Computed values

formula	symmetry	system	functional	remark	surface energy γ [J m-2]
hexagonal LaRh2 (10-10)	P63/mmc	13.9 Å thick layer	rev-vdW-DF2	doubtful: it includes the strain energy of another functional's geometry	1.6
monoclinic IrCo2 (001)	C2/m	5.8 Å thick layer	PBEsol	-	2.7
wolframite-type GaTaO4 (010)	-	11.2 Å thick layer	SevenNet-0+D3(BJ) (machine-learned potential)	-	1.5
trigonal TlCdSbBr6 (11-20)	P312	7.1 Å thick layer	MACE-MPA-0+D3(BJ) (machine-learned potential)	-	0.2
tetragonal Ta3B2 (101)	P4/mbm	4.3 Å thick layer	r2SCAN	-	3.8
monoclinic Ca2AgGaN (010)	P21/m	5.4 Å thick layer	r2SCAN	-	1.0
monoclinic Mg3SeTe2 (010)	Cc	20.0 Å thick layer	HSE06	-	0.4
trigonal SrBeSbH (11-20)	P3m1	8.4 Å thick layer	MS-PBEl	doubtful: it includes the strain energy of another functional's geometry	0.7
SrAg2Zn	R3m	(11-20) surface, 6.8 Å film	SevenNet-l3i5 (machine-learned potential)	doubtful: the cells may differ in a second way, such as a distortion that only some of them made, so their differences needn't come from the stated change	0.5
Cu4MnSe4	I-42m	(001) surface, 22.2 Å film	PET-OMat-S (machine-learned potential)	-	0.5
trigonal RbMgCrF6 (11-20)	P312	7.8 Å thick layer	HSE06	-	0.6
rhombohedral MgPb4S2Se3 (11-20)	R3m	4.2 Å thick layer	r2SCAN	doubtful: the cells may differ in a second way, such as a distortion that only some of them made, so their differences needn't come from the stated change	0.2
Ta5W4Pt	P4/mmm	(110) surface, 4.6 Å film	SG4	doubtful: it includes the strain energy of another functional's geometry	3.0
tetragonal Ca4FeO5 (100)	I4/m	14.7 Å thick layer	r2SCAN	doubtful: the reference from which the result counts may be unsound	0.8
cubic MgAgCuIn (110)	F-43m	4.6 Å thick layer	TM	doubtful: it includes the strain energy of another functional's geometry	1.0
rhombohedral CoPt2Al4 (0001)	R-3m	6.8 Å thick layer	HSEsol+SOC	doubtful: it includes the strain energy of another functional's geometry	1.7
orthorhombic ZnVO3 (010)	Cmcm	10.2 Å thick layer	r2SCAN+rVV10	doubtful: it includes the strain energy of another functional's geometry	0.9
orthorhombic Zr2Sn (001)	Pnma	9.1 Å thick layer	r2SCAN	-	1.8
YScTe	P4/nmm	(100) surface, 6.3 Å film	r2SCAN	-	0.9
cubic TiRuRhIn (110)	F-43m	4.4 Å thick layer	HSE06	doubtful: it includes the strain energy of another functional's geometry	1.9
monoclinic Sr2ScZrO6 (010)	P21/c	5.8 Å thick layer	HSE06	doubtful: it includes the strain energy of another functional's geometry	1.0
V5Ge	Cmmm	(010) surface, 12.2 Å film	optB88-vdW	doubtful: it includes the strain energy of another functional's geometry	3.1
orthorhombic ordered GaAs0.5Sb0.5 (100)	Pmn21	10.4 Å thick layer	PBEsol	-	0.6
Ir2Co3	I4/mmm	(110) surface, 5.6 Å film	r2SCAN	doubtful	2.8